Calculated properties

one-shot HSE06 on r²SCAN+rVV10 orbitals and geometries gives an unsupported (101) nanosheet comprising 7 cationic layers of orthorhombic Pbcn-HfO2 (indices based on a 4.9 × 5.7 × 5.2 Å unit cell, bare surfaces) (remark: this method missed its lab check; the k-mesh can miss a band edge) an ionisation energy (from the bulk band edge, face with the higher vacuum level) of 7.87 eV and an ionisation energy (from the bulk band edge, face with the lower vacuum level) of 7.56 eV.